Q: What does transition-state theory on RPBE//r2SCAN+rVV10 give for the etch step (*Si)2(*SiH)SiH + Cl2(g) → (*Si)2SiHCl + *SiHCl (Cl2 breaking the Si-Si dimer bond) on Si(100)-(2×1), with one H on each dimer atom (1.18 nm² cell) (remark: r2SCAN+rVV10 missed its lab check on barriers; a lower path may exist)?
A: The log10(rate/s⁻¹) per free site, from the gas at 1 Torr and 25 °C is -6.3, the log10(rate/s⁻¹) per free site, from the gas at 1 Torr and 250 °C is -2.3 and the log10(rate/s⁻¹) per free site, from the gas at 1 Torr and 600 °C is -0.1.

Q: What does transition-state theory on HSE06-D3(BJ)//r2SCAN+rVV10 with a CCSD(T) cluster correction give for the etch step (*O)3Si(OH) + HF(g) → (*O)2SiF(OH) + *OH (HF breaking the Si-O back bond) on amorphous SiO2 with 2.1 OSiMe3 and 2.1 OH per nm² (at the Si that starts bonded to O at 1.60, O at 1.61, O at 1.62 and O at 1.65 Å, whose 1.60 Å bond breaks, 1.45 nm² cell) (remark: r2SCAN+rVV10 missed its lab check on barriers; one patch of a glass that a learned potential made; one site of one small amorphous model)?
A: The log10(r/s⁻¹) for barrier crossing per vacant site from the gas at 1 Torr and 25 °C is -18.4, the log10(r/s⁻¹) for barrier crossing per vacant site from the gas at 1 Torr and 250 °C is -9.6, the log10(r/s⁻¹) for barrier crossing per vacant site from the gas at 1 Torr and 600 °C is -5.0, the log10 of the rate constant in s⁻¹ for reaction from the adsorbed state at 25 °C is -13.7, the log10 of the rate constant in s⁻¹ for reaction from the adsorbed state at 250 °C is -2.6 and the log10 of the rate constant in s⁻¹ for reaction from the adsorbed state at 600 °C is 3.3.

Q: What does transition-state theory on rev-vdW-DF2//r2SCAN+rVV10 give for the etch step (*Ge)(*Si)Si(OH)2 + H2O(g) → (*Si)Si(OH)3 + *GeH (H2O breaking the Si-Ge back bond; once the site has reacted with 1 H2O) on H-terminated Si0.5Ge0.5(100)-(2×1) with one H per dimer atom (at the Si that starts bonded to O at 1.64, O at 1.65, Si at 2.36 and Ge at 2.40 Å, whose 2.40 Å bond breaks, 1.22 nm² cell) (remark: r2SCAN+rVV10 missed its lab check on barriers; one random arrangement of the alloy)?
A: The log10(r/s⁻¹) for barrier crossing per vacant site from the gas at 1 Torr and 25 °C is -9.5, the log10(r/s⁻¹) for barrier crossing per vacant site from the gas at 1 Torr and 250 °C is -4.8, the log10(r/s⁻¹) for barrier crossing per vacant site from the gas at 1 Torr and 600 °C is -2.1, the log10 of the rate constant in s⁻¹ for reaction from the adsorbed state at 25 °C is -6.2, the log10 of the rate constant in s⁻¹ for reaction from the adsorbed state at 250 °C is 1.4 and the log10 of the rate constant in s⁻¹ for reaction from the adsorbed state at 600 °C is 5.4.